Simulation summary

## Sc9Hg4B16 [P-6m2, hexagonal]
r2SCAN results
formation energy from the elements: -0.8 eV/atom

## Pt4AlSnGe2 [Cmc21, orthorhombic]
r2SCAN results
formation energy from the elements: -0.6 eV/atom

## BaZr4Ti22Tc24 [P4/mmm, tetragonal]
r2SCAN results
formation energy from the elements: -0.4 eV/atom

## Ag5MgBeAl5Te12 [P1, triclinic]
HSEsol results
formation energy from the elements: -0.5 eV/atom

## NaLiY2C2 [I4/mmm, tetragonal]
r2SCAN results
formation energy from the elements: 0.0 eV/atom

## MnIn17Ga18As35Se [Pm, monoclinic]
r2SCAN+rVV10 results
formation energy from the elements: -0.4 eV/atom

## Rb2ZnFe2Te4 [Ibam, orthorhombic]
r2SCAN+rVV10 results
formation energy from the elements: -0.6 eV/atom

## α-Sr2CrO4
r2SCAN+U results
formation energy from the elements: -2.8 eV/atom